Computed values

Q: What does DFT-r2SCAN give for the (110) surface of titanite-type CaSi2O5 (space group C2/c) (ending in O over CaSi)?
A: The occupied surface-state energy referenced to the valence band top is 0.88 eV, the bulk CBM minus lowest unoccupied surface-state energy is 0.34 eV and the mean tensile surface stress (τ11 + τ22)/2 is 3.3 N/m.

Q: What does r²SCAN+rVV10 with HSE06 band edges give for a vacant Ba site (Va_Ba) in tetragonal Ba4Bi2O (space group No. 107) (4b (0 0.5 0.16), allowed μi giving the lowest defect E_form) (remark: further charges may be stable)?
A: The energy of defect formation with the Fermi level at the gap centre is 0.63 eV.

Q: What does DFT-r2SCAN give for the (010) face of orthorhombic Ba2TmCu3O7 (thulium barium copper oxide) (space group No. 47) (top layer Cu3O4, then Ba2TmO3)?
A: The vacuum work function is 6.24 eV.

Q: What does r²SCAN with HSE06 band edges give for Nb at the W position (Nb_W) in triclinic tungstic oxide (crystallographic site 2i, (x, y, z) = (0.25, 0.52, 0.22))?
A: The number of unpaired electrons in the +2 charge state is 1, the number of unpaired electrons in the +1 charge state is 0.00 and the number of unpaired electrons in the -1 charge state is 0.00.

Task: estimate the r²SCAN+rVV10 with HSE06 band edges result for Cl at the S position (Cl_S) in trigonal RhSF (space group No. 156).
Answer: number of unpaired electrons in the +1 charge state 0.00, number of unpaired electrons in the 0 charge state 1 and number of unpaired electrons in the -1 charge state 2

Q: What does r²SCAN+U give for the (100) face of schafarzikite-type MnSb2O4 (top layer SbO2, then Sb)?
A: The occupied surface-state energy referenced to the valence band top is 0.61 eV and the mean tensile surface stress (τ11 + τ22)/2 is 0.0 N/m.

Task: estimate the DFT-r2SCAN result for a randomly mixed alloy of LaInxSc1−xO3 (x = 0.875) (space group No. 62).
Answer: average In–O nearest-neighbor distance 2.17 Å and average Sc–O nearest-neighbor distance 2.12 Å

Q: What does DFT-r2SCAN give for the (0001) face of β-yttrium trialuminide (top layer Y, then 3 Al)?
A: The vacuum work function is 3.95 eV.

Experiment gives SiO2 (amorphous) an electron affinity of 0.9 eV (300 K, approximate).
Q: What does DFT-HSE06 give for the (100) face of cubic SiO2 (silicon(IV) oxide) (space group No. 217) (top layer a half-occupied layer of O, then O, from the bulk band edges)?
A: The CBM depth below vacuum is 3.47 eV.

Task: estimate the DFT-r2SCAN result for the (101) face of tetragonal BaPtSi3 (space group No. 107) (top layer a half-occupied layer of Ba, then Si).
Answer: vacuum work function 2.42 eV

Q: What does DFT-r2SCAN give for a neutral vacant O site (Va_O) in tetragonal GaO (gallium(II) oxide) (space group No. 92) (O-rich)?
A: The defect formation energy (no ionic relaxation) is 5.14 eV and the total magnetic moment change ΔM is 0.0 Bohr magnetons.

Q: What does DFT-HSE06 give for a Cd-on-S antisite (Cd_S) in orthorhombic Mg2CdS3 (space group No. 43) (Wyckoff site 16b, x = 0.0, y = 0.25, z = 0.37) (remark: further charges may be stable)?
A: The (2+/+) CTL above the VBM is 2.41 eV, the (2+/+) CTL below the CBM is 1.17 eV, the (+/0) CTL above the VBM is 2.68 eV and the (+/0) CTL below the CBM is 0.89 eV.